First-principles data

[r²SCAN] HfTa3Si2 (Fmm2), (100) surface: surface energy γ = 2.63 J/m^2
[r²SCAN] NaPd6PuO8 (Pm-3, No. 200): mean atomic volume = 12.1 Å3/atom
[r²SCAN] ZnAlPS (R3m, No. 160), (01-18) facet: surface energy γ = 0.82 J/m^2
[r2SCAN+rVV10] LaHg2Te (Cmcm, No. 63), (010) facet: surface energy γ = 0.65 J/m^2
[r²SCAN] ZrV2H4 (I41/a): E_form = -0.38 eV atom⁻¹
[r²SCAN] antiperovskite Nd3TlC: G = 50 GPa, Young's modulus E = 120 GPa
[r2SCAN+rVV10] HfZn2Ga (P4/mmm): density ρ = 9.96 g cm⁻³, energy relative to competing phases = -23 meV per atom, cohesive energy of the solid = 3.67 eV atom⁻¹, N(EF) = 0.26 per eV per atom
[r²SCAN] Hf4C2N (C2/m): net spin moment = 0.00 μB per atom
[r²SCAN] NbCrSi (P-62m, No. 189): net spin moment = 0.73 μB per atom
[r2SCAN+rVV10] MgCN2 (R-3m, No. 166): lattice contribution to the thermal conductivity along a at 300 K (Boltzmann transport, r2SCAN functional) = 25.35 W m-1 K-1, κ_lat,b (300 K, BTE, r2SCAN) = 25.35 W m-1 K-1, κL along c at 300 K (r2SCAN-BTE) = 27.75 W m-1 K-1, MFP below which phonons contribute 50% of κ_lat at 300 K (r²SCAN, BTE) = 22.7 nm, average lattice thermal conductivity κL at 300 K without isotope scattering (Boltzmann transport equation, r2SCAN) = 27.11 W m-1 K-1, 4ph scattering rate Γ_4ph normalised by the total rate for heat-carrying modes at 300 K (BTE with r2SCAN force constants) = 26.2 %
[r²SCAN] Fe4RhSn (P4/mmm, No. 123): density ρ = 9.11 g cm⁻³, energy relative to competing phases = 216 meV per atom, cohesive energy of the solid = 4.51 eV atom⁻¹, N(EF) = 0.55 per eV per atom
[Boltzmann equation in r2SCAN+rVV10] CaTe (F-43m): ratio of κL in the most conductive direction to that in the least conductive at 300 K (Boltzmann transport, r²SCAN) = 1.00, lowest principal lattice thermal conductivity at 300 K from the phonon Boltzmann equation with r2SCAN force constants = 2.71 W m-1 K-1, average frequency-normalised phonon broadening at 300 K from r2SCAN including dispersion interactions = 2.1 %, r2SCAN BTE lattice thermal conductivity at 300 K, averaged over x, y and z = 2.71 W m-1 K-1
[r²SCAN] SrCaGe (Pnma, No. 62): lattice contribution to the thermal conductivity at 300 K, maximized over direction (Boltzmann equation, r2SCAN functional) = 1.89 W m-1 K-1, r2SCAN gain in phonon thermal conductivity at 300 K with all elements monoisotopic = 1.7 %
[PBEsol] KCu4Se3 (P4/mmm): E_form = -0.35 eV atom⁻¹
[G0W0 from r2SCAN] CaCu3Sn4O12 (Im-3, No. 204), start: r²SCAN: Eg (G0W0/r2SCAN) = 3.02 eV, minimum direct quasiparticle gap within a single spin channel (G_0W_0, r²SCAN starting point) = 3.02 eV, CBM spin splitting (G0W0, r²SCAN starting point) = 0.08 eV, VBM spin splitting from G0W0 with an r2SCAN starting point = 0.49 eV
[r²SCAN] Sc5NCl8 (C2/m, No. 12): net spin moment = 0.02 μB per atom